First-principles data

| compound | functional | remark | reaction threshold energy from thermochemistry at 0 K [eV] |
|---|---|---|---|
| dissociation of an isolated MoFCl$_{5}$ molecule into MoCl$_{5}$ and F⁻ upon capture of a free electron | ωB97M-V//ωB97X-D3(BJ) | not checked against measurements; far from the other functionals | -0.83 |
| the gas-phase dissociative electron attachment e⁻ + ZrCl3(NMe2) → ZrCl3 + NMe2⁻ | r2SCAN-D4//ωB97X-D3(BJ) | not checked against measurements | 3.29 |